Simulation summary

With r²SCAN-D4//PBE0-D3(BJ), we obtain for the gas-phase reaction [Hf(OEt)4]2 → 2 Hf(OEt)4 (remark: not checked against measurements) a Δ_dissH(298 K) of 153.3 kJ mol⁻¹.
Calculations on the gas-phase reaction [Sn(OH)4]2 → 2 Sn(OH)4 with PBE0-D3(BJ) (remark: not checked against measurements) yield a Δ_dissH(298 K) of 117.8 kJ mol⁻¹ and a reaction entropy at 298 K and 1 bar of 211 J/(mol K).
With RPBE//PBE0-D3(BJ), we obtain for the gas-phase reaction Al3H3(CH3)6 → 3 AlH(CH3)2 (remark: not checked against measurements) an enthalpy change of dissociation at 298 K of 180.6 kJ mol⁻¹.
With ωB97M(2)//PBE0-D3(BJ), we obtain for the gas-phase reaction [BCl2(NEtMe)]2 → 2 BCl2(NEtMe) (remark: not checked against measurements) a Δ_dissH(298 K) of 66.3 kJ mol⁻¹.
Calculations on the gas-phase reaction [ZnMe(SMe)]2 → 2 ZnMe(SMe) with PBE0-D3(BJ) (remark: not checked against measurements) yield a Δ_dissH(298 K) of 107.4 kJ mol⁻¹ and a reaction entropy at 298 K and 1 bar of 176 J/(mol K).
Calculations on the gas-phase reaction [Hf(nPr)4]2 → 2 Hf(nPr)4 with ωB97M(2)//PBE0-D3(BJ) (remark: not checked against measurements) yield a Δ_dissH(298 K) of 78.5 kJ mol⁻¹.
With CCSD(T)//PBE0-D3(BJ), we obtain for the gas-phase reaction [GaH2Cl]2 → 2 GaH2Cl (remark: not checked against measurements) a Δ_dissH(298 K) of 106.6 kJ mol⁻¹.
With PBE0-D3(BJ), we obtain for the gas-phase reaction Mo2O2Cl6 → 2 MoOCl3 (remark: not checked against measurements; a ground state's spin is unsure) an enthalpy change of dissociation at 298 K of 110.7 kJ mol⁻¹ and a reaction entropy at 298 K and 1 bar of 217 J/(mol K).
Calculations on the gas-phase reaction [In(NMe2)3]2 → 2 In(NMe2)3 with r²SCAN-D4//PBE0-D3(BJ) (remark: not checked against measurements) yield a Δ_dissH(298 K) of 194.3 kJ mol⁻¹.
Calculations on the gas-phase reaction [Zr(SiH3)4]2 → 2 Zr(SiH3)4 with ωB97M(2)//PBE0-D3(BJ) (remark: not checked against measurements; a species has a lower, rearranged form) yield a Δ_dissH(298 K) of 483.9 kJ mol⁻¹.
With CCSD(T)//PBE0-D3(BJ), we obtain for the gas-phase reaction [GaFCl2]2 → 2 GaFCl2 a Δ_dissH(298 K) of 162.3 kJ mol⁻¹.
Calculations on the gas-phase reaction [Li(OtBu)]2 → 2 Li(OtBu) with CCSD(T)//PBE0-D3(BJ) (remark: not checked against measurements) yield a Δ_dissH(298 K) of 240.1 kJ mol⁻¹.
Calculations on the gas-phase reaction [Au(iPr-fmd)]2 → 2 Au(iPr-fmd) (iPr-fmd: N,N'-diisopropylformamidinato) with r²SCAN-D4//PBE0-D3(BJ) (remark: not checked against measurements) yield a Δ_dissH(298 K) of 526.5 kJ mol⁻¹.
Calculations on the gas-phase reaction [GaH2I]2 → 2 GaH2I with ωB97M-V//PBE0-D3(BJ) (remark: not checked against measurements) yield a Δ_dissH(298 K) of 91.8 kJ mol⁻¹, a ΔGr at 298 K and 1 bar of 43 kJ mol⁻¹, a ΔGr at 500 K and 1 bar of 9 kJ mol⁻¹ and a ΔGr at 700 K and 1 bar of -25 kJ mol⁻¹.
Calculations on the gas-phase reaction [CuMe]2 → 2 CuMe with PBE0-D3(BJ) (remark: not checked against measurements) yield a Δ_dissH(298 K) of 106.5 kJ mol⁻¹ and a reaction entropy at 298 K and 1 bar of 118 J/(mol K).
With CCSD(T)//PBE0-D3(BJ), we obtain for the gas-phase reaction [In(SiH3)3]2 → 2 In(SiH3)3 (remark: not checked against measurements) a Δ_dissH(298 K) of 71.0 kJ mol⁻¹.
Calculations on the gas-phase reaction [BMe3]2 → 2 BMe3 with r²SCAN-D4//PBE0-D3(BJ) (remark: not checked against measurements; the dimer is a loose pair) yield a Δ_dissH(298 K) of 6.7 kJ mol⁻¹.
With ωB97M(2)//PBE0-D3(BJ), we obtain for the gas-phase reaction [ZnH(OiPr)]2 → 2 ZnH(OiPr) (remark: not checked against measurements) a Δ_dissH(298 K) of 169.8 kJ mol⁻¹.
With CCSD(T)//PBE0-D3(BJ), we obtain for the gas-phase reaction [InMe2(NEtMe)]2 → 2 InMe2(NEtMe) (remark: not checked against measurements) a Δ_dissH(298 K) of 214.1 kJ mol⁻¹.
Calculations on the gas-phase reaction [Mg(NEtMe)2]2 → 2 Mg(NEtMe)2 with PBE0-D3(BJ) (remark: not checked against measurements) yield a Δ_dissH(298 K) of 255.8 kJ mol⁻¹ and a reaction entropy at 298 K and 1 bar of 211 J/(mol K).
Calculations on the gas-phase reaction [Mo(OH)5]2 → 2 Mo(OH)5 with ωB97M-V//PBE0-D3(BJ) (remark: not checked against measurements; a ground state's spin is unsure) yield a Δ_dissH(298 K) of 80.5 kJ mol⁻¹, a ΔGr at 298 K and 1 bar of 15 kJ mol⁻¹, a ΔGr at 500 K and 1 bar of -30 kJ mol⁻¹ and a ΔGr at 700 K and 1 bar of -73 kJ mol⁻¹.
Calculations on the gas-phase reaction [Mo(NH2)5]2 → 2 Mo(NH2)5 with ωB97M-V//PBE0-D3(BJ) (remark: not checked against measurements; spin-contaminated; a ground state's spin is unsure) yield a Δ_dissH(298 K) of 47.2 kJ mol⁻¹, a ΔGr at 298 K and 1 bar of -16 kJ mol⁻¹, a ΔGr at 500 K and 1 bar of -63 kJ mol⁻¹ and a ΔGr at 700 K and 1 bar of -110 kJ mol⁻¹.
With r²SCAN-D4//PBE0-D3(BJ), we obtain for the gas-phase reaction [MoCl4]2 → 2 MoCl4 (remark: not checked against measurements; a ground state's spin is unsure) a Δ_dissH(298 K) of 39.1 kJ mol⁻¹.
Calculations on the gas-phase reaction [YPh3]2 → 2 YPh3 with r²SCAN-D4//PBE0-D3(BJ) (remark: not checked against measurements) yield a Δ_dissH(298 K) of 285.6 kJ mol⁻¹.